Simulation summary

1. Ti2C(110) on a NaH(100) substrate: r2SCAN+rVV10 shortest interatomic distance across the interface 1.87 Å, interfacial dipole energy 1.53 eV